Task: estimate the r2SCAN result for V_O near the a-La2O3/a-SiO2 interface (z = 6.0 Å into amorphous SiO2, with z = 0 at interface 1) (remark: one site in one model; a metastable level in HSE06; the same calculation in HSE06 missed its lab check).
Answer: defect level (-1/-2) above E_V of a-La2O3 3.63 eV

Task: estimate the HSE06 result for V_O near the a-La2O3/a-HfO2 interface (1.2 Å from interface 1 in a-La2O3, coordinated by 1 Hf and 3 La) (remark: one site in one model; this method missed its lab check).
Answer: defect level (+1/0) above E_V of a-La2O3 3.62 eV, separation between the amorphous La2O3 conduction-band edge and the +1/0 trap level, E_C − E_t 1.10 eV, defect level (+1/0) above E_V of a-HfO2 4.31 eV and separation between the amorphous HfO2 conduction-band edge and the +1/0 trap level, E_C − E_t 1.25 eV